First-principles data

Within r2SCAN+rVV10, Ta5WSe3 (Pmmn) is found to have a states at Fermi level of 0.742 per eV per atom.

Within r2SCAN+U, gamma-iron orthosilicate (Fd-3m) is found to have a lead of parallel spins over the best other order of -2.5 meV per magnetic atom.

Within r2SCAN+U, Mn3Na4O8 (F222) is found to have a volume of 10.3 Å³/atom.

ReRu2B5 (P-6m2) was studied in r²SCAN, where its energy of formation equals -0.40 eV/atom.